Simulation summary

crystal & symmetry & case & method & remark & result \\
\hline
Mo$_{3}$N$_{2}$ & #167 & - & PET-OMAD-S (machine-learned potential) & without LO-TO splitting & highest zone-center phonon 635 cm-1 \\
Pd$_{7}$Sc$_{3}$ & #12 & (100)-oriented surface, 7.0 Å thick & PBEsol & - & surface energy 1.6 J/m2 \\
Al$_{12}$Re & #204 & - & LAK & - & density of states within about 0.4 eV of the Fermi level 0.212 states/eV per atom \\
Al$_{4}$PtRu$_{3}$ & #47 & Al-site Ge (next to 6 Al, 2 Pt and 6 Ru), substitution level 1/16 & HSE06 & - & substitution energy 0.6 eV \\
Cd2HgTe3 & Cmc21 & (010) surface, 11.9 Å film & r2SCAN+rVV10 & - & ionization potential 5.4 eV \\
Ta$_{3}$W & #166 & neutral H interstitial, supercell of 32 atoms & r2SCAN & - & largest shift of a host atom 0.059 Å \\
MoS$_{3}$TaTe & #10 & Mo-site In, substitution level 1/4 & rVV10 & - & density of states within about 0.4 eV of the Fermi level 0.512 states/eV per atom \\
Br$_{5}$Cd$_{2}$ClCs$_{2}$ & #139 & - & PET-OMAD-S (machine-learned potential) & - & shear modulus (Hill average) 13.75 GPa; Young's modulus (Hill average) 35.75 GPa; highest zone-centre vibration of the computed cell 216.5 cm⁻¹; energy of mixing from CsCdCl3 and CsCdBr3 in the Pm-3m structure 2.877 meV/atom; Poisson's ratio (Hill average) 0.300; longitudinal speed of sound in a polycrystal 3.175 km/s \\
CoV$_{5}$ & #65 & (010)-oriented surface, 12.2 Å thick & HISS & doubtful: it includes the strain energy of another functional's geometry & surface energy 3.4 J/m2 \\
CoTaTe$_{5}$ & #63 & - & PBEsol & doubtful: it includes the strain energy of another functional's geometry & formation energy -0.2 eV/atom \\
GePt$_{4}$Si & #123 & Ge-site Sn, substitution level 1/4 & r2SCAN+SOC & - & density of states within about 0.4 eV of the Fermi level 0.274 states/eV per atom \\
As$_{2}$Ga$_{3}$N & #36 & - & PET-MAD-S 1.6 (machine-learned potential) & - & formation energy -0.4 eV/atom \\
Au$_{3}$Bi$_{3}$Sn & #148 & - & PBEsol & - & density of states within about 0.4 eV of the Fermi level 0.466 states/eV per atom; elastic constant C11 25.03 GPa; elastic constant C12 7.92 GPa; elastic constant C13 67.43 GPa; elastic constant C33 90.62 GPa; elastic constant C44 4.77 GPa \\
chalcopyrite magnesium silicon arsenide & #122 & Mg-site Ru, substitution level 1/10 & LAK & - & net spin moment of the cell 2 μB; largest spin moment on one atom 1.363 μB \\
Rh3CuAl2 & P4/mmm & neutral Rh vacancy (14-fold site), 24-atom cell & HSE06 & - & density of states within about 0.4 eV of the Fermi level 0.295 states/eV per atom \\
S$_{7}$SeSnW$_{3}$ & #156 & neutral F interstitial, 36-atom host supercell, chemical potentials taken from the elemental phases & PET-MAD-S 1.6 (machine-learned potential) & doubtful: it includes the strain energy of another functional's geometry & formation energy 0.4 eV \\
CaCoF$_{4}$ & #88 & (101)-oriented surface, 9.4 Å thick & PBEsol+DMFT & - & largest lasting moment of a d shell in the paramagnet 2.941 μB; largest instantaneous moment of a d shell 2.951 μB \\
LiC$_{2}$HO$_{2}$ & #2 & (010)-oriented surface, 4.7 Å thick & HSE06 & - & ionization potential 7.1 eV \\
PdRb$_{2}$SSe & #36 & - & PET-MAD-S 1.6 (machine-learned potential) & - & volume 29 Å³/atom \\
Ga$_{2}$In$_{3}$P$_{5}$ & #119 & (100)-oriented surface, 4.0 Å thick & sX-LDA & - & electron affinity 3.9 eV \\
Bi$_{4}$Hf$_{3}$Ti & #59 & - & r2SCAN+D3(BJ) & - & formation energy -0.2 eV/atom \\
HfN$_{4}$TiZr$_{2}$ & #156 & Zr-site Ru (site 2 of 2), substitution level 1/8 & HSE06 & - & density of states within about 0.4 eV of the Fermi level 0.200 states/eV per atom \\
B$_{4}$Zr$_{3}$ & #71 & neutral H interstitial, supercell of 35 atoms & rev-vdW-DF2 & - & density of states within about 0.4 eV of the Fermi level 0.391 states/eV per atom \\
SSe$_{7}$Ta$_{2}$W$_{2}$ & #6 & neutral Cu interstitial, 24-atom host supercell, chemical potentials taken from the elemental phases & vdW-DF-cx & doubtful: it includes the strain energy of another functional's geometry & formation energy 0.3 eV \\
S$_{7}$SeZr$_{4}$ & #8 & freestanding sheet, 2L & HSE06+D3 & - & cleavage energy 0.2 J/m2 \\
Hf$_{3}$Pd$_{2}$Zr & #99 & (110)-oriented surface, 4.6 Å thick & PBEsol & - & surface energy 2.0 J/m2 \\
BeSSe$_{2}$Zn$_{2}$ & #44 & (100)-oriented surface, 7.6 Å thick & HLE17 & - & ionization potential 7.3 eV \\
Zr3Co2PdAl3 & P-62m & (10-10) surface, 6.0 Å film & vdW-DF-cx & - & work function 3.1 eV \\
Pt$_{2}$RhZn & - & thin (100)-oriented layer, ~8 Å thick ({110} of the parent tetragonal lattice) & PBEsol & - & lattice constant a 3.849 Å; lattice constant b 7.671 Å; mean distance to the nearest neighbour 2.660 Å; height between the outermost atoms 5.804 Å \\
Ag$_{12}$Sb$_{3}$Sn & #42 & - & PET-OMat-S (machine-learned potential) & - & formation energy 0.0 eV/atom \\
Ge$_{4}$Ni$_{2}$PdPt & #6 & Pt-site Zn, substitution level 1/4 & HSE06 & - & density of states within about 0.4 eV of the Fermi level 0.243 states/eV per atom \\
Ga$_{3}$Nb$_{2}$Pt & #194 & (10$\bar{1}$0)-oriented surface, 4.5 Å thick & PBEsol & - & density of states within about 0.2 eV of the Fermi level 0.852 states/eV per atom \\